Computed values

Calculations on a zinc-for-cadmium substitution (Zn_Cd) in CdAl2HfO6 in P-3m1 (1-in-4 replacement) with MACE-MPA-0 (machine-learned potential) yield an energy of substitution of -0.3 eV.

With GGA-PBEsol, we obtain for a tungsten-for-tantalum substitution (W_Ta) (site 1 of 2) in LiAgTa2O6 in R3 (1-in-8 replacement) an energy of substitution of 3.2 eV.